The (100) face of InGa4Al [#12] (10.2 Å thick film) was studied in LDA (remark: doubtful), where its mean density of states in a window of roughly ±0.2 eV centred on EF equals 0.368 states/eV per atom. Within r²SCAN-L, a neutral nickel-on-platinum antisite defect in Hf3Pt2NiAl3 [#157] (calculated in a cell of 27 atoms) is found to have a mean density of states in a window of roughly ±0.4 eV centred on EF of 0.370 states/eV per atom. Within PBEsol, a sulfur-on-phosphorus substitution (next to 3 Al and 1 In) in InAl3PAs3 [#156] (site fraction 1/6) is found to have a substitutional energy of 0.34 eV. Co4Zn [#87] was studied in PBEsol, where its lowest zone-centre optic mode frequency (negative when imaginary) equals 180.9 1/cm. SbAs2Se6 [#15] was studied in PBEsol, where its unit-cell parameter a equals 13.74 Å, its b equals 10.42 Å, its c lattice constant equals 6.861 Å, its crystal density equals 5.717 g/cm3, its mean NN distance equals 2.554 Å and its β (conventional cell) equals 118.2 degrees. Within r²SCAN+SOC, a germanium-on-tin substitution in L12 Pt3Sn [#221] (site fraction 1/8) is found to have a mean density of states in a window of roughly ±0.4 eV centred on EF of 0.330 states/eV per atom. The (10-10) face of Ga3Al2SbN3As3 [#157] (5.1 Å thick film) was studied in HSEsol, where its VBM depth below vacuum equals 4.83 eV. The (010) face of TlHfS2F [#11] (12.7 Å thick film) was studied in HSE06, where its calculated minimum vertical band gap equals 2.213 eV.